reaction N2H2(g) + e⁻ → N2H⁺(g) + H⁻(g) + e⁻, parent molecule: diazene / CCSD(T)//ωB97X-D3(BJ) (remark: not checked against measurements) / minimum energy thermochemically required for the reaction at 0 K: 10.12 eV
gas-phase dissociative ionization e⁻ + Ti(OMe)3(SMe) → Ti(OMe)3⁺ + SMe + 2 e⁻ / B2GP-PLYP-D3(BJ)//ωB97X-D3(BJ) (remark: not checked against measurements) / minimum energy thermochemically required for the reaction at 0 K: 9.46 eV
the gas-phase dissociative electron attachment e⁻ + AcOtBu → (CH3)3COC(O)CH2⁻ + H, parent molecule: tert-butyl acetate / PBE0-D3(BJ)//ωB97X-D3(BJ) (remark: not checked against measurements) / minimum energy thermochemically required for the reaction at 0 K: 2.48 eV
gas-phase electron-impact dissociative ionization e + MnOCl → MnO⁺ + Cl + 2e / r2SCAN-D4//ωB97X-D3(BJ) (remark: not checked against measurements) / minimum energy thermochemically required for the reaction at 0 K: 12.49 eV
gas-phase dissociative electron attachment e⁻ + SiMe3(iBu) → SiMe2(iBu)⁻ + CH3 / ωB97M-V//ωB97X-D3(BJ) (remark: not checked against measurements) / minimum energy thermochemically required for the reaction at 0 K: 2.98 eV
gas-phase ion-pair formation e⁻ + RhCp(CO) → Rh(CO)⁺ + Cp⁻ + e⁻ / r2SCAN-D4//ωB97X-D3(BJ) (remark: not checked against measurements; a ground state's spin is unsure) / minimum energy thermochemically required for the reaction at 0 K: 9.28 eV
gas-phase ion-pair formation e⁻ + RuCpEt(CO)2 → RuEt(CO)2⁺ + Cp⁻ + e⁻ / PBE0-D3(BJ)//ωB97X-D3(BJ) (remark: not checked against measurements) / minimum energy thermochemically required for the reaction at 0 K: 8.97 eV
gas-phase dissociative ionization e⁻ + AlH3(py) → AlH3⁺ + pyridine + 2 e⁻, py: pyridine / ωB97M-V//ωB97X-D3(BJ) (remark: not checked against measurements) / minimum energy thermochemically required for the reaction at 0 K: 11.61 eV
gas-phase dissociative electron attachment e⁻ + ZnCl2(NCMe) → ZnCl2⁻ + MeCN, NCMe: acetonitrile / ωB97M-V//ωB97X-D3(BJ) (remark: not checked against measurements) / minimum energy thermochemically required for the reaction at 0 K: -0.49 eV
the gas-phase ion-pair formation e⁻ + IrF(CO) → Ir(CO)⁺ + F⁻ + e⁻ / r2SCAN-D4//ωB97X-D3(BJ) (remark: not checked against measurements) / minimum energy thermochemically required for the reaction at 0 K: 9.78 eV
gas-phase dissociative electron attachment e⁻ + AlMe2(OtBu) → AlMe(OtBu)⁻ + CH3 / PBE0-D3(BJ)//ωB97X-D3(BJ) (remark: not checked against measurements) / minimum energy thermochemically required for the reaction at 0 K: 2.41 eV
gas-phase dissociative electron attachment e⁻ + ZnH(OEt) → ZnH + OEt⁻ / PBE0-D3(BJ)//ωB97X-D3(BJ) (remark: not checked against measurements) / minimum energy thermochemically required for the reaction at 0 K: 2.01 eV
gas-phase dissociative ionization e⁻ + Ru(dmbd)(CO)2 → Ru(dmbd)(CO)⁺ + CO + 2 e⁻, dmbd: 2,3-dimethylbutadiene / B2GP-PLYP-D3(BJ)//ωB97X-D3(BJ) (remark: not checked against measurements) / minimum energy thermochemically required for the reaction at 0 K: 8.97 eV
the gas-phase dissociative ionization e⁻ + GaH(OEt) → Ga(OEt) + H⁺ + 2 e⁻ / ωB97M-V//ωB97X-D3(BJ) (remark: not checked against measurements) / minimum energy thermochemically required for the reaction at 0 K: 14.45 eV
the gas-phase ion-pair formation e⁻ + SiH3Br → SiH3⁺ + Br⁻ + e⁻ / r2SCAN-D4//ωB97X-D3(BJ) (remark: not checked against measurements) / minimum energy thermochemically required for the reaction at 0 K: 8.85 eV
appearance of F⁺ from gaseous CH2FCF2 under electron impact (co-products: CH2FCF + 2 e⁻), parent molecule: 1,1,2-trifluoroethyl radical / B2GP-PLYP-D3(BJ)//ωB97X-D3(BJ) (remark: not checked against measurements) / minimum energy thermochemically required for the reaction at 0 K: 22.00 eV
gas-phase electron-impact dissociative ionization e + GeH(NH2) → Ge(NH2)⁺ + H + 2e / B2GP-PLYP-D3(BJ)//ωB97X-D3(BJ) (remark: not checked against measurements) / minimum energy thermochemically required for the reaction at 0 K: 9.66 eV
the gas-phase dissociative electron attachment e⁻ + TeO2(OH) → TeO(OH) + O⁻ / PBE0-D3(BJ)//ωB97X-D3(BJ) (remark: not checked against measurements) / minimum energy thermochemically required for the reaction at 0 K: 1.13 eV
gas-phase dissociative ionization e⁻ + Hdmae → (CH3)2NCH2CH2⁺ (rearranged) + OH + 2 e⁻, parent molecule: 2-dimethylaminoethanol / r2SCAN-D4//ωB97X-D3(BJ) / minimum energy thermochemically required for the reaction at 0 K: 8.59 eV
reaction TaOI2(g) + e⁻ → TaOI⁺(g) + I⁻(g) + e⁻ / CCSD(T)//ωB97X-D3(BJ) (remark: not checked against measurements) / minimum energy thermochemically required for the reaction at 0 K: 8.46 eV
the gas-phase dissociative ionization e⁻ + IrCl2(NH2) → IrCl(NH2)⁺ + Cl + 2 e⁻ / r2SCAN-D4//ωB97X-D3(BJ) (remark: not checked against measurements) / minimum energy thermochemically required for the reaction at 0 K: 11.90 eV
reaction TiCl4(PH3)(g) + e⁻ → TiCl3(PH3)⁺(g) + Cl⁻(g) + e⁻ / ωB97M-V//ωB97X-D3(BJ) (remark: not checked against measurements) / minimum energy thermochemically required for the reaction at 0 K: 7.18 eV
the gas-phase dissociative ionization e⁻ + GeBr3I → GeBr2I + Br⁺ + 2 e⁻ / ωB97M-V//ωB97X-D3(BJ) (remark: not checked against measurements) / minimum energy thermochemically required for the reaction at 0 K: 14.63 eV
gas-phase dissociative electron attachment e⁻ + Hf(NMe2)(OH)2 → Hf(OH)2⁻ + NMe2 / CCSD(T)//ωB97X-D3(BJ) (remark: not checked against measurements) / minimum energy thermochemically required for the reaction at 0 K: 3.54 eV
reaction CoF2(OH)(g) + e⁻ → CoF(OH)(g) + F⁻(g) / r2SCAN-D4//ωB97X-D3(BJ) (remark: not checked against measurements) / minimum energy thermochemically required for the reaction at 0 K: 0.44 eV
gas-phase dissociative ionization e⁻ + Nb(OMe)2 → Nb(OMe) + OCH3⁺ (rearranged) + 2 e⁻ / PBE0-D3(BJ)//ωB97X-D3(BJ) (remark: not checked against measurements) / minimum energy thermochemically required for the reaction at 0 K: 12.35 eV
gas-phase ion-pair formation e⁻ + pyridine → C5H4N⁺ (SMILES [c]1ccncc1) + H⁻ + e⁻ / PBE0-D3(BJ)//ωB97X-D3(BJ) (remark: not checked against measurements) / minimum energy thermochemically required for the reaction at 0 K: 12.53 eV
Cr⁺ production in the gas phase through e⁻ + CrO → Cr⁺ + O + 2e⁻ / B2GP-PLYP-D3(BJ)//ωB97X-D3(BJ) (remark: not checked against measurements; spin-contaminated) / minimum energy thermochemically required for the reaction at 0 K: 10.72 eV
gas-phase dissociative ionization e⁻ + Si(OH)(OtBu) → Si(OH) + OtBu⁺ (rearranged) + 2 e⁻ / r2SCAN-D4//ωB97X-D3(BJ) (remark: not checked against measurements) / minimum energy thermochemically required for the reaction at 0 K: 10.55 eV
gas-phase dissociative ionization e⁻ + PCl2(OSiMe3) → PCl(OSiMe3) + Cl⁺ + 2 e⁻ / r2SCAN-D4//ωB97X-D3(BJ) (remark: not checked against measurements) / minimum energy thermochemically required for the reaction at 0 K: 16.52 eV
the gas-phase dissociative electron attachment e⁻ + AsH(NMe2) → As(NMe2) + H⁻ / ωB97M-V//ωB97X-D3(BJ) (remark: not checked against measurements; a ground state's spin is unsure) / minimum energy thermochemically required for the reaction at 0 K: 2.16 eV
dissociative attachment process e + MoH4 → H + MoH3⁻ in the gas phase / ωB97M-V//ωB97X-D3(BJ) (remark: not checked against measurements) / minimum energy thermochemically required for the reaction at 0 K: 1.30 eV